derived from r2SCAN, and from the RPA on the lowest face (on RPBE's orbitals, with r2SCAN's relaxation) run on Fe2VAl in Fm-3m, No. 225 finished: RPA Griffith toughness = 1.57 MPa √m
derived from r2SCAN, and from the RPA on the lowest face (on RPBE's orbitals, with r2SCAN's relaxation) run on rutile-type SiO2 finished: RPA Griffith toughness = 1.22 MPa √m